Simulation summary

Within HSE06 on r²SCAN geometries, an O atom (bonded to 1 In and 2 Zn; to 1 In and 3 Zn without the defect; 1.47 Å from the defect) at interstitial H (charge +1; as a hydroxyl; nearest metals Zn at 2.3 Å, Zn at 2.3 Å, Zn at 2.6 Å, Zn at 2.6 Å and Zn at 2.7 Å) in amorphous indium-zinc oxide (1:5 In:Zn) (remark: such values missed their lab check; a learned potential made the glass) is found to have a ¹⁷O C_Q of 2.40 MHz.
Within r²SCAN, an O atom (bonded to 1 In, 1 Ga and 1 Zn; 3.87 Å from the defect) at interstitial H (charge -1; as a hydroxyl; nearest metals Zn at 2.4 Å, In at 2.7 Å, In at 3.1 Å, Ga at 3.1 Å and Ga at 3.2 Å) in a-In–Ga–Zn–O with cation ratio In:Ga:Zn = 4:1:1 (remark: such values missed their lab check; a learned potential made the glass; it may ionize in a larger cell; metals trap two of the electrons, and in HSE06 such forms are almost never as stable as charge +1; includes a lasting rearrangement of the glass) is found to have a ¹⁷O C_Q of 5.75 MHz and an EFG asymmetry parameter η of 0.24.
Within LAK on r²SCAN geometries, an O atom (bonded to 3 In and 1 Ga; 2.53 Å from the defect) at an O vacancy holding one H (charge +1; as H on metal; the missing O was bonded to 4 In; nearest metals In at 2.0 Å, In at 2.3 Å, In at 2.4 Å, In at 2.5 Å and In at 3.3 Å) in amorphous indium-gallium oxide (2:1 In:Ga) (remark: such values missed their lab check; a learned potential made the glass; includes a lasting rearrangement of the glass) is found to have a ¹⁷O C_Q of -2.21 MHz.
An O atom (bonded to 1 In and 3 Ga; 3.01 Å from the defect) at interstitial H (charge +1; as a hydroxyl; nearest metals Ga at 2.3 Å, In at 2.6 Å, Ga at 2.7 Å, In at 2.9 Å and In at 2.9 Å) in amorphous indium-gallium oxide (1:5 In:Ga) was studied in HSE06 on r²SCAN geometries (remark: such values missed their lab check; a learned potential made the glass), where its ¹⁷O C_Q equals 2.86 MHz.
An O atom (bonded to 2 In and 1 Ga; 3.78 Å from the defect) at interstitial H (charge -1; as H on metal; nearest metals Ga at 1.7 Å, In at 2.1 Å, In at 2.1 Å, In at 2.9 Å and Ga at 3.2 Å) in a-In–Ga–Zn–O with cation ratio In:Ga:Zn = 3:2:1 was studied in r²SCAN (remark: such values missed their lab check; a learned potential made the glass; usually not the lowest form at this charge), where its ¹⁷O C_Q equals 1.91 MHz and its EFG asymmetry parameter η equals 0.34.
An O atom (bonded to 4 Zn; 3.74 Å from the defect) at interstitial H (charge -1; as a hydroxyl; nearest metals Zn at 2.5 Å, Zn at 2.5 Å, Zn at 2.6 Å, Zn at 2.6 Å and Zn at 2.9 Å) in amorphous gallium-zinc oxide (1:5 Ga:Zn) was studied in r²SCAN (remark: such values missed their lab check; a learned potential made the glass; it may ionize in a larger cell; metals trap two of the electrons, and in HSE06 such forms are almost never as stable as charge +1; includes a lasting rearrangement of the glass), where its ¹⁷O C_Q equals -2.07 MHz and its EFG asymmetry parameter η equals 0.52.
Within HSE06 on r²SCAN geometries, an O atom (bonded to 2 Ga and 1 Zn; 3.10 Å from the defect) at an O vacancy holding one H (charge +1; as H on metal; the missing O was bonded to 1 Ga and 2 Zn; nearest metals Zn at 2.0 Å, Ga at 2.1 Å, Zn at 2.3 Å, Ga at 2.9 Å and Ga at 3.2 Å) in amorphous gallium-zinc oxide (1:1 Ga:Zn) (remark: such values missed their lab check; a learned potential made the glass) is found to have a ¹⁷O C_Q of 5.54 MHz.
Within LAK on r²SCAN geometries, an O atom (bonded to 1 In and 2 Ga; 3.56 Å from the defect) at interstitial H (charge -1; as H on metal; nearest metals Ga at 1.7 Å, In at 1.8 Å, Zn at 3.0 Å, In at 3.0 Å and Zn at 3.1 Å) in a-In–Ga–Zn–O with cation ratio In:Ga:Zn = 2:1:2 (remark: such values missed their lab check; a learned potential made the glass; usually not the lowest form at this charge; includes a lasting rearrangement of the glass) is found to have a ¹⁷O C_Q of 5.20 MHz.
Within r²SCAN, an O atom (bonded to 4 Zn; 3.74 Å from the defect) at an O vacancy holding one H (charge +1; as H on metal; the missing O was bonded to 1 In and 3 Zn; nearest metals In at 1.8 Å, Zn at 2.1 Å, Zn at 2.2 Å, Zn at 2.2 Å and In at 3.3 Å) in amorphous indium-zinc oxide (1:3 In:Zn) (remark: such values missed their lab check; a learned potential made the glass; the sign means little, as η is near 1) is found to have a ¹⁷O C_Q of -1.13 MHz and an EFG asymmetry parameter η of 1.
Within LAK on r²SCAN geometries, an O atom (bonded to 1 Ga and 2 Zn; 3.26 Å from the defect) at an O vacancy with one H 2.4 Å away (charge -1; as H on metal; the missing O was bonded to 2 Ga and 1 Zn; the metals nearest to the vacant site are Ga at 1.5 Å, Zn at 1.7 Å, Ga at 2.1 Å, Ga at 2.6 Å and Ga at 2.9 Å) in amorphous gallium-zinc oxide (5:1 Ga:Zn) (remark: such values missed their lab check; a learned potential made the glass; metals trap two of the electrons) is found to have a ¹⁷O C_Q of 4.66 MHz.
An O atom (bonded to 3 In at 2.04 to 2.15 Å) in amorphous In-Zn oxide (In:Zn = 2:1) (defect-free, quenched sample 6) was studied in LAK on r²SCAN geometries (remark: such values missed their lab check; a learned potential made the glass), where its ¹⁷O C_Q equals 5.58 MHz.
Within r²SCAN with semicore states, an O atom (bonded to 1 Ga and 2 Zn at 1.79 to 1.97 Å) in amorphous gallium-zinc oxide (1:2 Ga:Zn) (pristine structure from quench run 3) (remark: such values missed their lab check; a learned potential made the glass) is found to have a ¹⁷O C_Q of 3.34 MHz.
Within r²SCAN with semicore states, an O atom (bonded to 2 In and 3 Zn at 2.14 to 2.35 Å) in amorphous indium-zinc oxide (1:1 In:Zn) (pristine structure from quench run 5) (remark: such values missed their lab check; a learned potential made the glass) is found to have a ¹⁷O C_Q of 1.78 MHz.
Within LAK on r²SCAN geometries, an O atom (bonded to 3 Ga; 3.80 Å from the defect) at an O vacancy holding one H (charge +1; as H on metal; the missing O was bonded to 1 In and 2 Ga; nearest metals Ga at 1.8 Å, Ga at 1.9 Å, In at 2.4 Å, Ga at 3.2 Å and Ga at 3.5 Å) in a-In–Ga–Zn–O with cation ratio In:Ga:Zn = 1:4:1 (remark: such values missed their lab check; a learned potential made the glass) is found to have a ¹⁷O C_Q of 5.53 MHz.
Within r²SCAN, an O atom (bonded to 2 Ga and 2 Zn; 3.94 Å from the defect) at an O vacancy holding one H (charge -1; as H on metal; the missing O was bonded to 3 Ga; nearest metals Ga at 1.5 Å, Ga at 2.0 Å, Zn at 2.7 Å, Ga at 2.8 Å and Zn at 3.4 Å) in amorphous gallium-zinc oxide (2:1 Ga:Zn) (remark: such values missed their lab check; a learned potential made the glass; metals trap two of the electrons) is found to have a ¹⁷O C_Q of -3.47 MHz and an EFG asymmetry parameter η of 0.47.
An O atom (bonded to 2 In, 1 Ga and 1 Zn at 1.95 to 2.24 Å) in a-In–Ga–Zn–O with cation ratio In:Ga:Zn = 1:2:1 (pristine structure from quench run 7) was studied in LAK on r²SCAN geometries (remark: such values missed their lab check; a learned potential made the glass), where its ¹⁷O C_Q equals -1.03 MHz.
Within r²SCAN with semicore states, an O atom (bonded to 2 In and 2 Zn at 1.91 to 2.34 Å) in a-In–Ga–Zn–O with cation ratio In:Ga:Zn = 3:1:1 (pristine structure from quench run 6) (remark: such values missed their lab check; a learned potential made the glass) is found to have a ¹⁷O C_Q of 3.48 MHz.
Within HSE06 on r²SCAN geometries, an O atom (bonded to 3 In; to 4 In without the defect; 2.84 Å from the defect) at an O vacancy holding one H (charge +1; as H on metal; the missing O was bonded to 2 In and 1 Zn; nearest metals Zn at 1.9 Å, In at 2.2 Å, In at 2.6 Å, Zn at 2.7 Å and In at 3.3 Å) in amorphous indium-zinc oxide (5:1 In:Zn) (remark: such values missed their lab check; a learned potential made the glass; includes a lasting rearrangement of the glass) is found to have a ¹⁷O C_Q of 3.51 MHz.
An O atom (bonded to 4 Zn; 3.28 Å from the defect) at an O vacancy holding one H (charge -1; as H on metal; the missing O was bonded to 2 In and 2 Zn; nearest metals In at 2.2 Å, In at 2.3 Å, Zn at 2.4 Å, Ga at 2.9 Å and Zn at 3.0 Å) in a-In–Ga–Zn–O with cation ratio In:Ga:Zn = 2:1:3 was studied in LAK on r²SCAN geometries (remark: such values missed their lab check; a learned potential made the glass; it may ionize in a larger cell; metals trap two of the electrons, and in HSE06 such forms are almost never as stable as charge +1), where its ¹⁷O C_Q equals -2.54 MHz.
An O atom (bonded to 2 Ga and 1 Zn; 3.35 Å from the defect) at an O vacancy (charge +2; the missing O was bonded to 2 In and 1 Ga; nearest metals In at 2.2 Å, Ga at 2.8 Å, In at 3.0 Å, Zn at 3.2 Å and Ga at 3.3 Å) in a-In–Ga–Zn–O with cation ratio In:Ga:Zn = 1:3:2 was studied in r²SCAN (remark: such values missed their lab check; a learned potential made the glass), where its ¹⁷O C_Q equals 5.17 MHz and its EFG asymmetry parameter η equals 0.33.
An O atom (bonded to 1 In and 2 Ga; 3.70 Å from the defect) at an O vacancy with one H 2.6 Å away (charge -1; as H on metal; the missing O was bonded to 2 In and 1 Ga; the metals nearest to the vacant site are Ga at 1.6 Å, In at 1.9 Å, In at 2.0 Å, Ga at 3.6 Å and In at 3.7 Å) in amorphous indium-gallium oxide (1:1 In:Ga) was studied in HSE06 on r²SCAN geometries (remark: such values missed their lab check; a learned potential made the glass; metals trap two of the electrons, and in HSE06 such forms are almost never as stable as charge +1), where its ¹⁷O C_Q equals 7.07 MHz.
Within r²SCAN, an O atom (bonded to 3 Ga; 2.82 Å from the defect) at an O vacancy holding one H (charge -1; as H on metal; the missing O was bonded to 3 Ga; nearest metals Ga at 1.6 Å, In at 2.2 Å, Ga at 2.3 Å, Ga at 2.9 Å and Ga at 3.4 Å) in amorphous In-Ga oxide (In:Ga = 1:2) (remark: such values missed their lab check; a learned potential made the glass; metals trap two of the electrons, and in HSE06 such forms are almost never as stable as charge +1) is found to have a ¹⁷O C_Q of 5.01 MHz and an EFG asymmetry parameter η of 0.56.
Within HSE06 on r²SCAN geometries, an O atom (bonded to 1 In and 3 Zn; 3.18 Å from the defect) at an O vacancy (charge +2; the missing O was bonded to 1 In and 3 Zn; nearest metals Zn at 2.5 Å, In at 2.8 Å, Zn at 2.9 Å, Zn at 3.0 Å and Zn at 3.1 Å) in amorphous indium-zinc oxide (1:2 In:Zn) (remark: such values missed their lab check; a learned potential made the glass) is found to have a ¹⁷O C_Q of 3.02 MHz.
Within HSE06 on r²SCAN geometries, an O atom (bonded to 3 In and 1 Ga; 3.29 Å from the defect) at an O vacancy holding two H (charge 0; as two H on metals; the missing O was bonded to 2 In, 1 Ga and 1 Zn; nearest metals In at 2.0 Å, In at 2.2 Å, Ga at 2.3 Å, Zn at 2.8 Å and Ga at 3.3 Å) in a-In–Ga–Zn–O with cation ratio In:Ga:Zn = 3:1:2 (remark: such values missed their lab check; a learned potential made the glass; includes a lasting rearrangement of the glass; the sign means little, as η is near 1) is found to have a ¹⁷O C_Q of 3.73 MHz.